Computed values

According to DFT (r2SCAN), cubic HfRu₃B (Pm3̄m, No. 221) has an average QTAIM charge of Hf of 1.79 e, an average QTAIM charge of Ru of -0.51 e and an average QTAIM charge of B of -0.26 e. According to DFT (r2SCAN), orthorhombic LaGa₂Sn₂ (Cmcm, No. 63) has an average QTAIM charge of La of 1.34 e, an average QTAIM charge of Ga of -0.23 e and an average QTAIM charge of Sn of -0.44 e. According to DFT (r2SCAN), Ba3Rh8B6 (Fmmm) has an average QTAIM charge of Ba of 1.22 e, an average QTAIM charge of Rh of -0.36 e and an average QTAIM charge of B of -0.13 e. At the DFT (r2SCAN) level, Sr2Pt4Sn3Si (P-4m2) shows an imaginary part of the interband dielectric function at 0.5 eV of 49, an imaginary part of the interband dielectric function at 0.75 eV of 55, an imaginary part of the interband dielectric function at 1 eV of 42, an imaginary part of the interband dielectric function at 1.25 eV of 25, an imaginary part of the interband dielectric function at 1.5 eV of 19 and an imaginary part of the interband dielectric function at 2 eV of 12. At the r²SCAN+U level, triclinic SrV₄O₁₀ (P1̄, No. 2) shows a depth of the other spin channel's band edge below the valence band maximum of 1.89 eV and an E_CBM(opposite spin) − E_CBM of 0.18 eV. At the DFT (r2SCAN) level, triclinic CuAmW₂O₈ (P1̄, No. 2) shows a formation energy relative to the convex hull of 7 meV atom⁻¹, a cohesive energy (E_coh) of 6.07 eV per atom, a mass density of 8.44 g cm⁻³ and a formation energy per atom including spin-orbit coupling of -2.338 eV per atom. According to DFT (r2SCAN), Au3In2 (P-3m1) has a Fermi-level density of states g(E_F) in the presence of SOC of 0.26 per eV per atom. At the DFT (r2SCAN) level, tetragonal Mn₂FeAuN (P4/mmm, No. 123) shows a volume magnetization μ_0M of 1.83 T and a spin polarization at the Fermi level of -27 %.